Computed values

Compound, System, Theory, Remark, rms radius of the added electron's orbital at the anion equilibrium geometry [angstrom]
gaseous SiF2BrI, name: bromodifluoroiodosilane, ωB97M-V//ωB97X-D3(BJ), -, 2.4
gaseous SnMe3(NCO), name: (isocyanato)trimethyltin, ωB97M-V//ωB97X-D3(BJ), -, 2.2
gaseous SnHEt3, name: triethylhydridotin, ωB97M-V//ωB97X-D3(BJ), the ion is at best metastable, 2.4
gaseous AlMe(nBu), name: butyl(methyl)aluminium, ωB97M-V//ωB97X-D3(BJ), -, 2.2
gaseous RhH(PF3)4, name: hydridotetrakis(trifluorophosphine)rhodium, ωB97M-V//ωB97X-D3(BJ), -, 2.2
gaseous BCl2(NCO), name: dichloro(isocyanato)borane, ωB97M-V//ωB97X-D3(BJ), -, 2.0
gaseous As(CF3)3, name: tris(trifluoromethyl)arsine, ωB97M-V//ωB97X-D3(BJ), -, 1.9
gaseous MnBr(CO)3, name: bromotricarbonylmanganese, ωB97M-V//ωB97X-D3(BJ), -, 1.6
gaseous Fe(PF3)3, name: tris(trifluorophosphine)iron, ωB97M-V//ωB97X-D3(BJ), a ground state's spin is unsure, 2.1
gaseous IrCp(CO)(PH3), name: carbonyl(cyclopentadienyl)(phosphine)iridium, ωB97M-V//ωB97X-D3(BJ), the ion is at best metastable, 2.4
gaseous MoH(CO)3, name: tricarbonylhydridomolybdenum, ωB97M-V//ωB97X-D3(BJ), -, 2.1
gaseous RhCl(PF3)2, name: chlorobis(trifluorophosphine)rhodium, ωB97M-V//ωB97X-D3(BJ), -, 1.9
gaseous Al(GeH3)Cl2, name: dichloro(germyl)aluminium, ωB97M-V//ωB97X-D3(BJ), -, 2.2
gaseous SiMe2F, name: fluorodimethylsilicon, ωB97M-V//ωB97X-D3(BJ), -, 1.9
gaseous Al(NH2)2, name: diamidoaluminium, ωB97M-V//ωB97X-D3(BJ), -, 2.1
gaseous RhCp(CO)(PF3), name: carbonyl(cyclopentadienyl)(trifluorophosphine)rhodium, ωB97M-V//ωB97X-D3(BJ), -, 2.2
gaseous BMe(OtBu), name: (tert-butoxo)(methyl)boron, ωB97M-V//ωB97X-D3(BJ), -, 2.1
gaseous InMe(vinyl), name: methyl(vinyl)indium, ωB97M-V//ωB97X-D3(BJ), -, 2.2
gaseous InMe(dmp), name: (3-dimethylaminopropyl)(methyl)indium, ωB97M-V//ωB97X-D3(BJ), -, 2.3
gaseous GaMe2(NMe2), name: (dimethylamido)dimethylgallium, ωB97M-V//ωB97X-D3(BJ), the ion is at best metastable, 2.5
gaseous AlMe(SiH3), name: methyl(silyl)aluminium, ωB97M-V//ωB97X-D3(BJ), -, 2.3
gaseous InMe2(OH), name: hydroxodimethylindium, ωB97M-V//ωB97X-D3(BJ), -, 2.3
gaseous Ir(NMe2)3, name: tris(dimethylamido)iridium, ωB97M-V//ωB97X-D3(BJ), -, 1.9
gaseous InMe2(OtBu), name: (tert-butoxo)dimethylindium, ωB97M-V//ωB97X-D3(BJ), -, 2.2
gaseous GaMe2Br, name: bromodimethylgallium, ωB97M-V//ωB97X-D3(BJ), -, 2.2
gaseous AlMe(OMe)2, name: dimethoxo(methyl)aluminium, ωB97M-V//ωB97X-D3(BJ), the ion is at best metastable, 2.4
gaseous Sn(SiCl3)Cl3, name: trichloro(trichlorosilyl)tin, ωB97M-V//ωB97X-D3(BJ), -, 2.5
gaseous Sb(SiMe3)3, name: tris(trimethylsilyl)antimony, ωB97M-V//ωB97X-D3(BJ), the ion is at best metastable, 2.7
gaseous InMe(nBu), name: butyl(methyl)indium, ωB97M-V//ωB97X-D3(BJ), -, 2.3